{"formula": "orthorhombic KLaHf₂S₆", "sg": "Pmc2₁", "xc": "r2SCAN+rVV10", "crystallographic density Dx [g/cm³]": 5.22, "ΔE vs. competing phases [meV atom⁻¹]": 26, "E_coh [eV atom⁻¹]": 5.68}
{"formula": "tetragonal Cu₂MgGeTe₄", "sg": "I-42m", "xc": "r2SCAN+rVV10", "crystallographic density Dx [g/cm³]": 5.44, "ΔE vs. competing phases [meV atom⁻¹]": 31, "E_coh [eV atom⁻¹]": 3.33}